Simulation summary

BiTcO₅ (P1̄)
functional: HSE06 hybrid DFT
calculated band gap: 2.6 eV

LiMg₂AlTeSe₃ (P3̄m1)
functional: HSE06 hybrid DFT
calculated band gap: 2.8 eV

Li₂BaAl₂O₂N₂ (P4₂/m)
functional: r2SCAN meta-GGA
calculated band gap: 2.8 eV

La2Pt2O7 (Fd-3m)
functional: HSE06 hybrid DFT
calculated band gap: 2.5 eV

CaMgAsN₃ (Cc)
functional: HSE06 hybrid DFT
calculated band gap: 4.2 eV

Y₄Al₄O₁₁ (P1)
functional: HSE06 hybrid DFT
calculated band gap: 2.8 eV

Ca₈Pa₇TeF₄₈ (I4mm)
functional: HSE06 hybrid DFT
calculated band gap: 3.5 eV

tialite (Al₂TiO₅)
functional: HSE06 hybrid DFT
calculated band gap: 4.8 eV